Computed values

Q: What does PBEsol give for orthorhombic ordered Hf0.25Zr0.75S2 in #38?
A: The calculated band gap is 0.75 eV.